Crystal & Symmetry & System & Functional & Remark & Result \\
\hline
Sr2MnO4 & - & (001) film, about 12 Å thick, with Pb for the outermost Sr & DFT (PBE) & - & mean nearest-neighbour distance 2.106 Å; vertical distance between the top and bottom atoms 10.08 Å; nearest-neighbour separation between a substitutional atom and the host film 2.655 Å \\
NiAg$_{3}$ & Pm$\bar{3}$m, cubic & (111) face, 6.8 Å thick film & DFT (PBE) & doubtful & density of electronic states g(E) within roughly 0.2 eV on either side of the Fermi level 0.519 states/eV per atom \\
PbGe$_{3}$Se$_{4}$ & - & 2D form & vdW-DF-cx & doubtful & VBM depth below vacuum 4.9 eV \\
SnSi$_{2}$Ge$_{3}$ & I$\bar{4}$m2, tetragonal & (100) face, slab thickness 8.1 Å, H-passivated & DFT (PBEsol) & - & z$_{max}$ − z$_{min}$ of the non-H nuclei in the slab 6.216 Å; smallest separation between two non-hydrogen atoms 2.388 Å \\
NiO & R$\bar{3}$m, rhombohedral & substitutional gallium impurity at the nickel site (Ga$_\text{Ni}$), 1 in every 14 substituted & DFT (PBEsol) & doubtful: it includes the strain energy of another functional's geometry & ΔE$_{sub}$ -1.4 eV \\
AgCuNiSn & F$\bar{4}$3m, cubic & (110) face, 6.6 Å thick film & DFT (PBE) & - & density of electronic states g(E) within roughly 0.2 eV on either side of the Fermi level 0.517 states/eV per atom \\
Sc$_{2}$CSe & R$\bar{3}$m, rhombohedral & (11$\bar{2}$0) face, 3.5 Å thick film & DFT (PBE) & - & mean nearest-neighbour distance 2.219 Å; film thickness (nucleus to nucleus) 2.628 Å; shortest interatomic distance 2.066 Å \\
W$_{3}$Ge$_{2}$Si$_{4}$ & Fmm2, orthorhombic & (100) face, 4.6 Å thick film & DFT (PBEsol) & - & mean nearest-neighbour distance 2.543 Å; film thickness (nucleus to nucleus) 3.097 Å; shortest interatomic distance 2.475 Å \\